When a palladium dopant on a calcium site (Pd_Ca) in orthorhombic calcium metagermanate perovskite (1/8 substitution) is calculated with hybrid DFT (HSE06), the substitutional energy is 7.51 eV. We ran hybrid DFT (HSE06) on Sn substituting for Al in In3AlPAs3 [Pm] (1 in 4) (remark: doubtful: it includes the strain energy of another functional's geometry) and found that its substitutional energy is 1.76 eV. We ran r²SCAN+SOC on Bi substituting for As (8-fold site) in NbAs2 [C2/m] (1 in 24) (remark: doubtful: it includes the strain energy of another functional's geometry) and found that its substitutional energy is 1.67 eV. We ran hybrid DFT (HSE06) on a tin dopant on an indium site (Sn_In) in Mg2TiRh4In [No. 123] (1/4 substitution) and found that its substitutional energy is -0.53 eV. We ran r²SCAN+SOC on a calcium dopant on a magnesium site (Ca_Mg) (next to 2 Ir, 5 La, 4 Mg and 1 Rh) in Mg4La2IrRh [No. 38] (1/12 substitution) (remark: doubtful: it includes the strain energy of another functional's geometry) and found that its substitutional energy is 0.52 eV. When a sulfur dopant on a tellurium site (S_Te) (6-fold site) in Nb3Te4 [No. 176] (1/16 substitution) is calculated with DFT (r2SCAN), the substitutional energy is -1.04 eV. We ran DFT (PBEsol) on a palladium dopant on a ruthenium site (Pd_Ru) in Ru2Co [No. 164] (1/18 substitution) (remark: doubtful) and found that its substitutional energy is 0.06 eV. We ran hybrid DFT (HSE06) on a mercury dopant on a zinc site (Hg_Zn) (site 1 of 4) in Cd2Zn4S3Se3 [No. 6] (1/8 substitution) (remark: doubtful: it includes the strain energy of another functional's geometry) and found that its substitutional energy is 1.29 eV. We ran r²SCAN+SOC on As substituting for Si in V6RhSi [Pm-3] (1 in 4) and found that its substitutional energy is 0.23 eV. When a selenium dopant on an oxygen site (Se_O) (site 4 of 11) in Bi4Ta2O11 [No. 2] (1/22 substitution) is calculated with hybrid DFT (HSE06), the substitutional energy is 3.37 eV. When a selenium dopant on a zinc site (Se_Zn) in chalcopyrite zinc silicon arsenide [No. 122] (1/10 substitution) is calculated with MACE-MPA-0 (machine-learned potential), the substitutional energy is 1.95 eV. When C substituting for S (site 1 of 2) in 4H-ZnS [P63mc] (1 in 16) is calculated with DFT (LDA) (remark: doubtful: it includes the strain energy of another functional's geometry), the substitutional energy is 6.43 eV. When a magnesium dopant on a titanium site (Mg_Ti) in ZrTi6Sb6 [No. 191] (1/12 substitution) is calculated with DFT (r2SCAN), the substitutional energy is 1.29 eV. We ran hybrid DFT (HSE06) on a nickel dopant on a cadmium site (Ni_Cd) in cadmium indate [No. 141] (1/4 substitution) (remark: doubtful: it includes the strain energy of another functional's geometry) and found that its substitutional energy is 0.65 eV. When Au substituting for Pt (site 1 of 5) in NbPt12Zn3 [P4/mmm] (1 in 24) is calculated with r²SCAN+SOC (remark: doubtful: it includes the strain energy of another functional's geometry), the substitutional energy is 0.93 eV. When a zinc dopant on an indium site (Zn_In) (site 4 of 4) in Ca2LaIn9 [No. 123] (1/18 substitution) is calculated with BEEF-vdW (remark: doubtful: it includes the strain energy of another functional's geometry), the substitutional energy is 0.31 eV.